DFT results

When Ag2TiF7 [C2/c] is calculated with r2SCAN meta-GGA, the enthalpy of formation is -2.44 eV atom⁻¹.